Computed values

crystal  system  method  remark  result
SiO2 with an amorphous structure  reaction Si-O + CH3OH → Si-OCH3 + H-O of one molecule with one Si-O bond, lowest located in a site search for this bond type  r²SCAN+rVV10  barely checked against measurements; a learned potential made the glass; probably about 0.2 eV too low, to judge by coupled cluster on molecules  transition-state energy relative to the gas-phase molecule and pristine glass 0.18 eV
amorphous Si3N4 with 4.3 NH2 and 4.3 NH per nm²  reaction N-H* + Hf(MeCp)2Me(OMe) → N-Hf(MeCp)2Me* + MeOH (Hf(MeCp)2Me(OMe) = methoxo(methyl)bis(methylcyclopentadienyl)hafnium) at a full inhibitor layer of acetylacetone (enol) (bound by Hacac + NH2* → C5H7O2* + NH3; 3.4 per nm²), less one molecule per cell,, 1.16 nm² cell  HSE06-D3(BJ)//r²SCAN+rVV10  not checked against measurements; a higher saddle may lie on the way; a spectator ligand has slipped on or left its metal; its edge-sharing tetrahedra may be unusually reactive; one patch of a glass that a learned potential made; the slab has a lower form  apparent activation energy relative to the separated reactants 2.61 eV; activation barrier from the adsorbed state 3.56 eV; TS energy on the inhibited surface relative to that on the uninhibited surface, each at its best site 2.86 eV
clean W(110) surface  reaction Ru(tmm)(CO)3 → C7H5O3Ru* + H* (by C-H scission; Ru(tmm)(CO)3 = tricarbonyl(trimethylenemethane)ruthenium) at a full inhibitor layer of trimethoxy(propyl)silane (bound by Si(nPr)(OMe)3 → SiC5H13O2* + CH2O* + ½ H2; 2.0 per nm²), simulation cell cross-section 1.48 nm²  optB88-vdW//r²SCAN+rVV10  not checked against measurements; an unconfirmed saddle; the inhibitors move aside, over an unknown barrier  apparent activation energy relative to the separated reactants 1.20 eV; activation barrier from the adsorbed state 2.05 eV; TS energy on the inhibited surface relative to that on the uninhibited surface, each at its best site 5.79 eV
clean Ru(0001) surface  reaction HfCp(NMe2)3 → Hf(C5H5)(NMe2)2* + NMe2* (HfCp(NMe2)3 = (cyclopentadienyl)tris(dimethylamido)hafnium) at a full inhibitor layer of 1-hexyne (bound by BuCCH → C6H9* + ½ H2; 6.3 per nm²), simulation cell cross-section 1.57 nm²  rev-vdW-DF2//r²SCAN+rVV10  not checked against measurements; a surface atom is drawn up, over an unknown barrier; from a constrained structure, not a true saddle  apparent activation energy relative to the separated reactants 9.32 eV; activation barrier from the adsorbed state 9.85 eV; TS energy on the inhibited surface relative to that on the uninhibited surface, each at its best site 11.09 eV
clean a-Al2O3 surface  reaction Hf(NEtMe)4 → Hf(NEtMe)3* + NEtMe* (Hf(NEtMe)4 = tetrakis(ethylmethylamido)hafnium), simulation cell cross-section 1.11 nm²  optB88-vdW//r²SCAN+rVV10  r2SCAN+rVV10 missed its lab check on barriers; an unconfirmed saddle; crowded by its periodic images; one patch of a glass that a learned potential made  apparent activation energy relative to the separated reactants -3.46 eV